DFT results

crystal; system; method; remark; result
F interstitial at the interface between Ge and the Si(110) substrate; incorporated dose: 1.59x10^14 at/cm2; DFT-HSE06; -; "energy relative to the main interface site (as an interstitial, in the interior of Si) -0.04 eV; energy relative to the main interface site (as an interstitial, in the interface) 0.00 eV; energy relative to the main interface site (as an interstitial, in the interior of Ge) 0.07 eV"
Sb substituting for Ge or Si at the Ge/Si(110) heterointerface; incorporated dose: 1.59x10^14 at/cm2; DFT-r2SCAN; -; "energy relative to the main interface site (in place of Ge, in the second atomic layer of Ge) 0.00 eV; energy relative to the main interface site (in place of Ge, in the interior of Ge) -0.01 eV"
substitutional In on the Si site at the PtSi(110)/Si(111) interface; incorporated dose: 1.3x10^14 at/cm2; DFT-HSE06; "an idealized interface; the same calculation in r2SCAN failed its lab check"; "energy relative to the main interface site (in place of Si, in the interior of Si) 2.20 eV; energy relative to the main interface site (in place of Si, in the third atomic layer of Si) 1.79 eV; energy relative to the main interface site (in place of Si, in the first atomic layer of PtSi) 0.00 eV; energy relative to the main interface site (in place of Si, in the interior of PtSi) 0.92 eV"
palladium contact on GaAs, Pd(001)/GaAs(001), with zinc on the gallium site at the interface; incorporated dose: 1.56x10^14 at/cm2; DFT-HSE06; "an idealized interface; the same calculation in r2SCAN failed its lab check on Si and Ge"; "energy relative to the main interface site (in place of Ga, in the interior of GaAs) 0.55 eV; energy relative to the main interface site (in place of Ga, in the third atomic layer of GaAs) 0.00 eV"
hydrogen at an interfacial interstitial position in the MoSi2(001)/Si(110) contact; incorporated dose: 1.59x10^14 at/cm2; DFT-r2SCAN; "the contact is strongly strained; an idealized interface; this method failed its lab check"; "energy relative to the main interface site (as an interstitial, in the interior of Si) 1.58 eV; energy relative to the main interface site (as an interstitial, in the interface) 0.00 eV; energy relative to the main interface site (as an interstitial, in the interior of MoSi2) 0.95 eV"
Si-site Te at the interface of TiSi2(111) (C54 structure) with silicon (001); incorporated dose: 1.12x10^14 at/cm2; DFT-r2SCAN; "an idealized interface; this method failed its lab check"; energy relative to the main interface site (in place of Si, in the interior of C54-TiSi2) 1.27 eV
interstitially incorporated O at the TiSi2(010)/Si(001) interface, TiSi2 in the C54 phase; incorporated dose: 1.35x10^14 at/cm2; DFT-r2SCAN; "the contact is strongly strained; an idealized interface; this method failed its lab check"; "energy relative to the main interface site (as an interstitial, in the interior of Si) 0.70 eV; energy relative to the main interface site (as an interstitial, in the interface) 0.00 eV; energy relative to the main interface site (as an interstitial, in the interior of C54-TiSi2) 1.93 eV"
H as an interstitial at the interface of Si0.75Ge0.25 on Si(001); 1.69×10¹⁴ per cm²; DFT-HSE06; the alloy is an ordered stand-in; "energy relative to the main interface site (as an interstitial, in the interior of Si) 0.02 eV; energy relative to the main interface site (as an interstitial, in the interface) 0.00 eV; energy relative to the main interface site (as an interstitial, in the interior of Si0.75Ge0.25) 0.02 eV"